First-principles data

Task: estimate the optB88-vdW result for C₂₄H₂₈N₂O₄ in C2/c.
Answer: electron effective mass m* 1.87 mₑ

Task: estimate the v2-sregTM result for C3H12AlN in R3m (+3.6% biaxial strain in the (11-20) plane, other dimensions held).
Answer: electron effective mass m* 1.73 mₑ

Task: estimate the HSE06 hybrid DFT result for Li3CuBr6 in R3.
Answer: electron effective mass m* 1.25 mₑ

Task: estimate the r2SCAN+D3(BJ) result for C₄H₉NO₄Se in Pc ((001) plane strained biaxially by +0.8%) (remark: doubtful: the cell may not be fully relaxed).
Answer: electron effective mass m* 2.45 mₑ

Q: What does r2SCAN meta-GGA give for Ba₆TiO₈ in Fm3̄m?
A: The electron effective mass m* is 0.65 mₑ.

Task: estimate the GGA-PBEsol result for Ga₂Al₄P₅As in Cm (remark: doubtful).
Answer: electron effective mass m* 0.33 mₑ

Q: What does TASK give for hexagonal lanthanum oxide (+1.5% [11̄00]/[0001] shear strain) (remark: doubtful)?
A: The electron effective mass m* is 1.53 mₑ.

Task: estimate the r2SCAN+rVV10 result for CaNbVO₆ in Cm (remark: doubtful).
Answer: electron effective mass m* 2.52 mₑ

Task: estimate the HSE06 hybrid DFT result for Mg2CuScSe4 in I-4 (at 6 GPa) (remark: doubtful).
Answer: electron effective mass m* 0.87 mₑ

Task: estimate the r2SCAN meta-GGA result for K₇Ag₅Sb₄O₁₆ in P2.
Answer: electron effective mass m* 0.47 mₑ

Q: What does GGA-PBEsol give for Ti₂GeSiO₈ in I4̄ (remark: doubtful)?
A: The electron effective mass m* is 3.11 mₑ.

Task: estimate the HSE06 hybrid DFT result for Na₂H₄InO₄Br in P4/nmm (lattice parameters set to Na₂H₄InO₄Cl values).
Answer: electron effective mass m* 0.42 mₑ

Task: estimate the GGA-PBEsol result for BaPbAl4Se4Te4 in C222.
Answer: electron effective mass m* 1.14 mₑ

Q: What does SCAN give for Pb₄CdSeTe₄ in I4/mmm?
A: The electron effective mass m* is 0.21 mₑ.

Q: What does r2SCAN meta-GGA give for NaLi₂IrH₆ in P3̄m1?
A: The electron effective mass m* is 0.57 mₑ.

Task: estimate the r2SCAN+rVV10 result for CrGaSe₃ in P2₁/m (magnetic ordering: ferromagnetic) (remark: doubtful).
Answer: electron effective mass m* 1.71 mₑ

Q: What does r2SCAN meta-GGA give for LuInPbCl₆ in P312 (remark: doubtful)?
A: The electron effective mass m* is 1.29 mₑ.

Q: What does r2SCAN+D3(BJ) give for Ba2In2O5 in Ima2?
A: The electron effective mass m* is 0.27 mₑ.

Q: What does GGA-PBEsol give for Na3BrI2 in Imm2?
A: The electron effective mass m* is 0.36 mₑ.

Q: What does DFT-LDA give for W₃MoS₇Te in P3m1 (remark: doubtful: the gap is so narrow that the bands may be inverted)?
A: The electron effective mass m* is 0.43 mₑ.

Task: estimate the r2SCAN meta-GGA result for CoNb2O6 in P42/mnm (remark: doubtful).
Answer: electron effective mass m* 1.73 mₑ

Task: estimate the r2SCAN meta-GGA result for Bi2SbAsS6Se2 in P1.
Answer: electron effective mass m* 0.87 mₑ

Task: estimate the r2SCAN meta-GGA result for Ag₂ZnGa₂S₅ in Cm.
Answer: electron effective mass m* 0.18 mₑ

Task: estimate the r2SCAN meta-GGA result for CsHgNO₃Cl₂ in P6₃/mmc.
Answer: electron effective mass m* 1.07 mₑ